First-principles data

At the HSE06 hybrid DFT level, BaSrCaIn2Sb4 (Cm) (1 + 1 superlattice) shows a calculated band gap of 0.00 eV.

According to r2SCAN meta-GGA, PdRhAl4 (P4/mmm) (1 + 1 superlattice) has an electronic DOS in a window of about ±0.4 eV centered on the Fermi energy of 0.427 states/eV per atom.